{"compound": "BaCaTi2O6", "space_group": "P4/mmm", "system": "+0.75% uniaxial strain along [100]", "method": "rigid-ion Morse (force field)", "energy relative to the unstrained cell [meV/atom]": 0.319, "uniaxial stress, positive in tension [GPa]": 1.118}
{"compound": "S7 Se1 Sn4", "space_group": "No. 160", "system": "+2.4% (0001) biaxial strain", "method": "PW91", "electron effective mass [electron masses]": 0.36}